Q: What does PBE give for moissanite-6H (SiC) (remark: doubtful: it includes the strain energy of another functional's geometry)?
A: The ΔE relative to R3m is -0.02 meV per atom.

Q: What does HSE06 give for CrN (I4/mmm)?
A: The maximum local spin moment is 2.342 μB.
When CrN (orthorhombic, Pnma) is measured, the ordered moment is 2.4 μB (for Cr).

Q: What does MACE-MPA-0 (machine-learned potential) give for KMn2As2 (I4/mmm) (remark: not the ground state)?
A: The cell volume per atom is 21.3 Å3/atom.

Task: estimate the PBEsol result for TiVSi (R3m) (at 3 GPa).
Answer: relative volume change -2.079 %